- Nb<sub>2</sub>SiTe<sub>4</sub> in P2<sub>1</sub>/c, #14: r2SCAN + spin-orbit coupling valence-band spin splitting 0.00 meV, valence-band linear Rashba/Dresselhaus spin-splitting coefficient 0.00 eV Å, conduction-band spin splitting 0.00 meV, spin-splitting coefficient α for conduction electrons 0.00 eV Å
- Ca<sub>2</sub>Zn<sub>2</sub>Sb<sub>3</sub> in C2/m, #12: r2SCAN + spin-orbit coupling valence-band spin splitting 0.00 meV, valence-band linear Rashba/Dresselhaus spin-splitting coefficient 0.00 eV Å, conduction-band spin splitting 0.00 meV, spin-splitting coefficient α for conduction electrons 0.00 eV Å
- NH<sub>4</sub>PH<sub>2</sub>S<sub>2</sub> in Cmme, #67: r2SCAN + spin-orbit coupling valence-band spin splitting 0.00 meV, valence-band linear Rashba/Dresselhaus spin-splitting coefficient 0.00 eV Å, conduction-band spin splitting 0.00 meV, spin-splitting coefficient α for conduction electrons 0.00 eV Å
- LiBH<sub>2</sub> in Cm, #8: r2SCAN + spin-orbit coupling valence-band spin splitting 0.00 meV, conduction-band spin splitting 0.00 meV
- C<sub>4</sub>H<sub>6</sub>N<sub>2</sub>O in Fdd2, #43: r2SCAN + spin-orbit coupling valence-band spin splitting 0.00 meV, conduction-band spin splitting 0.00 meV
- Cs<sub>2</sub>PdCl<sub>6</sub> in Fm-3m, #225: r2SCAN + spin-orbit coupling valence-band spin splitting 0.00 meV, valence-band linear Rashba/Dresselhaus spin-splitting coefficient 0.00 eV Å, conduction-band spin splitting 0.00 meV, spin-splitting coefficient α for conduction electrons 0.00 eV Å
- Sr<sub>4</sub>Bi<sub>6</sub>Se<sub>13</sub> in P2<sub>1</sub>/m, #11: r2SCAN + spin-orbit coupling valence-band spin splitting 0.00 meV, valence-band linear Rashba/Dresselhaus spin-splitting coefficient 0.00 eV Å, conduction-band spin splitting 0.00 meV, spin-splitting coefficient α for conduction electrons 0.00 eV Å
- CsNaHfO<sub>3</sub> in Cmcm, #63: r2SCAN + spin-orbit coupling valence-band spin splitting 0.00 meV, valence-band linear Rashba/Dresselhaus spin-splitting coefficient 0.00 eV Å, conduction-band spin splitting 0.00 meV, spin-splitting coefficient α for conduction electrons 0.00 eV Å
- BiAs<sub>3</sub>Se<sub>6</sub> in P2<sub>1</sub>/m, #11: r2SCAN + spin-orbit coupling valence-band spin splitting 0.00 meV, valence-band linear Rashba/Dresselhaus spin-splitting coefficient 0.00 eV Å, conduction-band spin splitting 0.00 meV, spin-splitting coefficient α for conduction electrons 0.00 eV Å
- NaLaMgH<sub>6</sub> in P3, #143: r2SCAN + spin-orbit coupling valence-band spin splitting 14 meV, conduction-band spin splitting 7 meV
- Li<sub>2</sub>Pb<sub>3</sub>HfS<sub>6</sub> in C2/m, #12: r2SCAN + spin-orbit coupling valence-band spin splitting 0.00 meV, valence-band linear Rashba/Dresselhaus spin-splitting coefficient 0.00 eV Å, conduction-band spin splitting 0.00 meV, spin-splitting coefficient α for conduction electrons 0.00 eV Å
- C<sub>7</sub>H<sub>4</sub>FO<sub>5</sub>PZn<sub>2</sub> in P2<sub>1</sub>/c, #14: r2SCAN + spin-orbit coupling valence-band spin splitting 0.00 meV, valence-band linear Rashba/Dresselhaus spin-splitting coefficient 0.00 eV Å, conduction-band spin splitting 0.00 meV, spin-splitting coefficient α for conduction electrons 0.00 eV Å